Calculated properties

Compound	Theory	Remark	Hopping rate per path for step descent at 25 °C [s⁻¹]	Hopping rate per path for step descent at 100 °C [s⁻¹]	Hopping rate per path for step descent at 250 °C [s⁻¹]	Hopping rate per path for step descent at 400 °C [s⁻¹]
lone Zr adatom on stepped Ti(0001) at the B step (triangular microfacet)	transition-state theory on PBEsol	the same calculation in r2SCAN+rVV10 missed its lab check on barriers	1.1e-13	1.3e-08	0.0074	12
lone Pd adatom on stepped Ag(111) at the B step (triangular microfacet)	transition-state theory on RPBE with r2SCAN+rVV10's prefactor	the same calculation in r2SCAN+rVV10 missed its lab check on barriers	470	37000	5.5e+06	8.6e+07